Computed values

Sc8CoCu2 in C2/m / DFT (r2SCAN) / bulk modulus 71 GPa
Sc$_{3}$PbB in No. 221 / r²SCAN+rVV10 / bulk modulus 86 GPa
Zr2GeN in P63/mmc / DFT (r2SCAN) / bulk modulus 166 GPa
HgPb$_{3}$ in No. 123 / r²SCAN+rVV10 / bulk modulus 49 GPa